Q: What does HSE06 hybrid DFT give for Zn₂SnSiSb₂P₂ (space group No. 1)?
A: The average volume per atom is 24.8 A^3/atom.

Q: What does SevenNet-l3i5 (machine-learned potential) give for CaGaH₅ (space group No. 4) (+3% biaxial strain in the (001) plane)?
A: The average volume per atom is 11.1 A^3/atom.